We ran rev-vdW-DF2 on the reaction RuCl4* + Al* → RuCl3* + AlCl* on Ru(0001) (remark: further bonds break past the saddle) and found that its length of the breaking Ru-Cl bond in the transition state is 2.41 Å, its d_TS(Cl-Al), forming bond is 2.84 Å, its imaginary frequency of the transition state (magnitude, rigid slab) is 82 cm-1, its q_Bader(ads) at the TS is -0.17 e and its zero-point energy correction to the forward activation energy is -0.01 eV.